Calculated properties

| crystal | symmetry | system | theory | remark | calculated Eg^dir [eV] |
|---|---|---|---|---|---|
| SnC3 | #115 | +1.6% uniaxial strain along [001], other dimensions held | DFT-PBE | doubtful: the gap is so narrow that the bands may be crossed or inverted | 0.541 |